DFT results

Crystal & Case & Theory & Remark & Result \\
\hline
wurtzite ZnO containing 16.7 at.% magnesium relative to total cations & relaxed lattice parameters and positions (zero stress), one Zn$_{40}$Mg$_{8}$O$_{48}$ SQS, no configurational averaging & r2SCAN+rVV10 & not checked against measurements & electromechanical coupling kt² 10.4 % \\
Ce-doped tetragonal Hf$_{0.5}$Zr$_{0.5}$O$_{2}$ (P42/nmc) with 12.5% of the cation sites substituted & relaxed lattice parameters and positions (zero stress), one Hf$_{14}$Zr$_{14}$Ce$_{4}$O$_{64}$ SQS, no configurational averaging & r2SCAN+rVV10 & - & effective coordination number of Ce 7.5; mean bond length of Ce 2.294 Å; effective coordination number of Hf 6.6; mean bond length of Hf 2.143 Å; effective coordination number of Zr 6.8; mean bond length of Zr 2.165 Å \\